Calculated properties

In2Ga4P3Sb3 (space group Pmm2), neutral Ga monovacancy (next to 4 P), 24-atom cell
functional: PBEsol
DOS near EF (about ±0.4 eV): 0.251 states/eV per atom